Simulation summary

r2SCAN meta-GGA predicts that Sr2NiSbO6 [I4/m] has a formation energy from the elements of -2.16 eV per atom.
r²SCAN+rVV10 predicts that the ZnY2Se4 spinel (210) surface has a surface energy per unit area of 0.77 J/m2.
r²SCAN+rVV10 predicts that AgZnGaSe3 [Cm] has a bulk elastic modulus of 63 GPa.
B3LYP predicts that Sn16PtCa15O48 [P1] has a calculated energy gap of 2.96 eV.
G₀W₀@r²SCAN gives HfZnN2 [P3m1] (start: r²SCAN, carriers: holes) a minimum directional hole effective mass (G₀W₀) of 0.45 m₀, a one-shot GW effective mass of holes in the heaviest direction of 2.13 m₀, an assured hole DOS mass mdh from single-shot GW of 0.68 m₀, a Nv*K* (holes, G_0W_0) of 1.2 and an assured Fermi surface complexity factor for holes from G0W0 of 1.2.
r2SCAN meta-GGA predicts that CdAg2GeSe2S2 [Fmm2] has a ρ of 5.24 g/cm3, an E_compound − E_competing phases of 17 meV per atom and a crystal binding energy relative to isolated atoms of 3.10 eV per atom.
r2SCAN meta-GGA predicts that a neutral zinc vacancy in Zn2Ag2Sc3 [Immm] (μ_Zn at the Zn-rich limit) has a ΔEf of 1.46 eV.
r2SCAN meta-GGA gives W6TaKSi6N18 [C2/m] a ρ of 7.76 g/cm3, an E_compound − E_competing phases of -28 meV per atom and a crystal binding energy relative to isolated atoms of 6.35 eV per atom.
r²SCAN+rVV10 gives HgCaTe2 [Pa-3] a formation energy from the elements of -0.94 eV per atom.
B3LYP predicts that ThZn8Cu16Ge7S32 [Cm] has a magnetic moment per atom of 0.00 μB per atom.
r²SCAN, against HSE06's band edges gives a nitrogen atom occupying an oxygen lattice site in ordered inverse spinel magnesium gallium oxide [P4122] a depth of the donor charge transition level from the CBM of 3.47 eV, an acceptor ionization energy of 2.54 eV and a depth of the deepest N level of 2.21 eV.
r²SCAN+rVV10 gives GaZnLiSi3S3 [Pmc21] an equilibrium crystal shape (ECS) flatness of 2.41, a fractional area of the dominant set of symmetry-equivalent faces on the Wulff polyhedron of 57 % and a weighted surface energy γ̄ (Wulff shape) of 0.67 J/m2.